{"compound": "Mo3Re", "space_group": "P4/mmm, no. 123", "system": "substitutional tantalum impurity at the molybdenum site (Ta_Mo) (next to 8 Mo), x_Ta = 16.7%", "method": "WC", "density of states within about 0.4 eV of the Fermi energy [states/eV per atom]": 0.726}
{"compound": "FeSb3", "space_group": "Im-3, no. 204", "method": "DFT-PBEsol", "density of states within about 0.4 eV of the Fermi energy [states/eV per atom]": 0.740, "DOS spin polarization near E_F [%]": -57.80, "largest on-site spin moment [μ_B]": 0.856}
{"compound": "Ti5Al2C3", "space_group": "R-3m", "system": "Pb substituting for Al, 16.7% Pb", "method": "DFT (LDA)", "density of states within about 0.4 eV of the Fermi energy [states/eV per atom]": 0.349}
{"compound": "AlCV2 MAX phase", "system": "neutral carbon vacancy (Vac_C), cell size N_atoms = 32", "method": "vdW-DF-cx", "density of states within about 0.4 eV of the Fermi energy [states/eV per atom]": 0.606}